Calculated properties

r²SCAN-L gives Nb substituting for Ti in TiRuAl5 in P4/mmm (1 in 4) (remark: doubtful: it includes the strain energy of another functional's geometry) a substitution energy of 0.26 eV.

rVV10 gives trigonal HgInTeI in #156 a calculated band gap of 0.44 eV.

HSEsol gives tetragonal Sc5AuAl4 in #123 a calculated band gap of 0.00 eV.

HSE06 hybrid DFT gives the neutral V_Ba defect (9-fold site) in monoclinic Ba2AlTe4 in #11 (28-site supercell) (remark: doubtful) a density of states within about 0.4 eV of the Fermi level of 0.008 states/eV per atom.

BEEF-vdW gives the tetragonal Ta8Ru (110) surface in #139 (d_slab = 20.7 Å) a work function of 4.99 eV.

r2SCAN meta-GGA gives monoclinic MnFe2Ni5 in #12 a density of states within about 0.4 eV of the Fermi level of 0.572 states/eV per atom, a spin polarisation near the Fermi level of -47.47 % and a largest spin moment on one atom of 3.664 μB.

HSE06 hybrid DFT gives the cubic V2CrMn (110) surface in #225 (d_slab = 8.1 Å) a work function of 4.90 eV.

r2SCAN meta-GGA gives the Ga_Al defect in orthorhombic AlSi2O6 in #21 (1 in every 4 substituted) a lattice constant a of 5.083 Å, a lattice constant b of 9.169 Å, a lattice constant c of 5.785 Å, a mean distance from the doped site to its 4 nearest neighbours of 1.808 Å and a change in volume per atom of 0.722 %.